DFT results

- OsRhYS5 (No. 12): r²SCAN+rVV10 heat of formation -1.00 eV/atom
- Pd2Ir2S5 (Pc): r²SCAN+rVV10 computed band gap Eg 0.00 eV
- yttrium tetraboride (YB4) (No. 127): r²SCAN, harmonic r2SCAN frequency of the lowest optical mode at Γ (negative values denote imaginary frequencies) 136 cm^-1, highest zone-centre mode frequency from r²SCAN, neglecting LO–TO splitting 1232 cm^-1, DFT (r2SCAN) frequency of the lowest-lying period-doubling lattice mode (imaginary taken as negative) 105 cm^-1, most negative vibrational frequency with the r2SCAN meta-GGA (0 if all frequencies are real) 0 cm^-1, maximum phonon wavenumber at the r2SCAN level 1232 cm^-1, ⟨ωph⟩ (r2SCAN) 567 cm^-1
- magnesium metaborate (MgB2O4) (No. 64): r2SCAN heat of formation -2.63 eV/atom
- Rh2NiSr2 (No. 164): r2SCAN cell volume per atom 28.4 A^3/atom
- GaThSi (No. 109): r2SCAN cell volume per atom 21.4 A^3/atom
- SnZnV6 (No. 141): r2SCAN maximum local moment m_max 1.90 Bohr magnetons, saturation magnetic polarisation Js 0.00 T
- Mn3MgCu2O8 (No. 212), transition: Curie: HSE06 fit to orders, Monte Carlo Curie temperature TC from exchange parameters fitted to HSE06 energies of magnetic configurations 78 K; vs experiment: CuMg0.5Mn1.5O4 (alloy, spinel, Fd-3m): Curie temperature = 57 K